| Crystal | Symmetry | System | Theory | Remark | Result |
|---|---|---|---|---|---|
| InAlO3 | Cm | - | DFT (PBEsol) | - | shortest distance from O to its first shell of neighbours 1.781 Å; longest distance from O to its first shell of neighbours 2.149 Å |
| Hf3Zr3O2 | C2 | +2% biaxial strain in the (001) plane | DFT (PBEsol) | doubtful | shortest distance from O to its first shell of neighbours 2.231 Å |
| monoclinic InCu₇O₄ | C2/m | - | DFT (PBEsol) | - | shortest distance from O to its first shell of neighbours 1.819 Å; longest distance from O to its first shell of neighbours 1.847 Å |
| H-LaBO3 | P21/m | - | DFT (PBE) | - | shortest distance from O to its first shell of neighbours 1.381 Å; longest distance from O to its first shell of neighbours 1.384 Å |
| monoclinic HfVO₄ | Pc | - | DFT (r2SCAN) | - | shortest distance from O to its first shell of neighbours 1.808 Å; longest distance from O to its first shell of neighbours 2.289 Å |